Simulation summary

HISS run on monoclinic CuNbTe2 (001) surface [P2_1/m, #11], t_film = 13.8 Å finished: computed electronic band gap = 0.00 eV
HSE06+D3(BJ) run on monoclinic Sn3Zr2S5Se5 [Cm, #8] finished: computed electronic band gap = 0.69 eV
HSEsol run on RhNb, (101) thin film, around 11 angstroms thick, outermost niobium swapped out for zirconium finished: computed electronic band gap = 0.00 eV
DFT (PBEsol) run on rhombohedral Hg3CdTe4 (11-20) surface [R3m, #160], t_film = 6.9 Å finished: computed electronic band gap = 0.90 eV
HSE06 hybrid DFT run on tetragonal Co5Rh4 (100) surface [I4/mmm, #139], t_film = 7.7 Å finished: computed electronic band gap = 0.00 eV
HISS run on hexagonal Ti2Si (11-20) surface [P6_3/mmc, #194], t_film = 8.8 Å finished: computed electronic band gap = 0.00 eV
DFT (PBEsol) run on Cu8AgPt3, (001) thin film, approx. thickness: 13 Å, orientation: {111} (parent cubic basis), substitution: Ir for outermost Cu finished: computed electronic band gap = 0.00 eV
HSE12s run on Ca3N2 [C2/m], (100) surface, 4.9 Å film finished: computed electronic band gap = 0.56 eV; vs expt.: bulk Ca3N2 (α, anti-bixbyite, Ia-3): band gap = 1.55 eV
SG4 run on monoclinic Ti6C3N2 (110) surface [C2/m, #12], t_film = 8.7 Å finished: computed electronic band gap = 0.00 eV
HISS run on orthorhombic AuRbSe [Cmcm, #63] finished: computed electronic band gap = 2.96 eV
TM run on orthorhombic BiBa2Li2Sb [Imma, #74] finished: computed electronic band gap = 0.22 eV
WC run on orthorhombic ScAsTe (010) surface [Pnma, #62], t_film = 5.8 Å finished: computed electronic band gap = 0.00 eV
HSE06 hybrid DFT run on monoclinic Tl6SePo2 [C2/m, #12] finished: computed electronic band gap = 0.00 eV
HSE06 hybrid DFT run on orthorhombic Cd2Ba (110) surface [Imma, #74], t_film = 8.8 Å finished: computed electronic band gap = 0.00 eV
vdW-DF3-opt2 run on triclinic B4Te3SeS4 [P1, #1] finished: computed electronic band gap = 0.88 eV
optB88-vdW run on tetragonal Ga4Rh (001) surface [P-42_1c, #114], t_film = 6.5 Å finished: computed electronic band gap = 0.00 eV